Task: estimate the HSE03 result for Sr3InO (space group Pm-3m) (+2% biaxial strain in the (001) plane).
Answer: DOS near E$_F$ (about ±0.2 eV) 0.678 states/eV per atom, total energy per atom referenced to zero strain 1.839 meV/atom and mean in-plane stress (negative in compression) 0.506 GPa

Task: estimate the WC result for chalcopyrite AgGaSe2 (space group I-42d).
Answer: calculated energy band gap 0.22 eV
Experimentally, AgGaSe2 (I-42d) has a band gap of 1.8 eV.

Q: What does PBEsol give for VPd2Pt (space group P4/mmm)?
A: The average volume per atom is 14.2 Å³ per atom.

Task: estimate the HSE06 result for ordered Ba$_{0.5}$Sr$_{0.5}$Sn$_{0.5}$Ge$_{0.5}$ (space group Amm2, No. 38).
Answer: bulk modulus K 34 GPa

Q: What does GFN1-xTB (tight binding) give for AlGa$_3$NAs$_3$ (space group Pm, No. 6) (+1% (001) biaxial strain)?
A: The total energy per atom referenced to zero strain is 1.584 meV/atom and the mean in-plane stress (negative in compression) is 1.200 GPa.

Q: What does r2SCAN+D3(BJ) give for SnMgCuNaSe$_4$ (space group I-4, No. 82)?
A: The calculated energy band gap is 0.72 eV.

Q: What does PBEsol give for Bi$_3$Al$_2$In (space group Imm2, No. 44) (remark: without LO-TO splitting)?
A: The highest optical phonon frequency at Γ is 275 cm⁻¹.

Task: estimate the r²SCAN result for Y2ScInN4 (space group P4mm) (+2% biaxial strain in the (001) plane, other dimensions held).
Answer: calculated minimum direct band gap 0.914 eV